Computed values

Q: What does r2SCAN give for LuAM (P2_1/c)?
A: The electrons' distance to the next band at their edge is 1.32 eV, the holes' least distance to the next band, among the states near their edge is 0.00 eV, the hole mass in the lightest direction is 6.35 mₑ, the hole mass in the heaviest direction is 20.6 mₑ, the distance from the holes' edge to the other spin's is 0.00 eV and the holes' distance to the next band at their edge is 0.02 eV.

Q: What does r2SCAN give for ZrPd2P2 (P-3m1)?
A: The density is 7.34 g/cm³, the energy above competing phases is 25 meV/atom, the cohesive energy is 5.03 eV/atom and the states at Fermi level is 0.65 per eV per atom.

Task: estimate the r²SCAN+U result for ZnCrF5 (C2/c).
Answer: shear modulus 35 GPa and Young's modulus 88 GPa

Task: estimate the r2SCAN result for AgAl8 (I4/mmm).
Answer: density 3.70 g/cm³, energy above competing phases 35 meV/atom, cohesive energy 3.49 eV/atom and states at Fermi level 0.32 per eV per atom